DFT results

Compound & Space group & System & Functional & Remark & Enthalpy with the R3m phase taken as zero [meV/atom] \\
\hline
SrHfO3 & Amm2 & pressure: 10 GPa & GGA-PBE & doubtful: it includes the strain energy of another functional's geometry & -0.040 \\
2H-WS2 & P63/mmc & at 0.5 GPa & rev-vdW-DF2 & - & -0.69 \\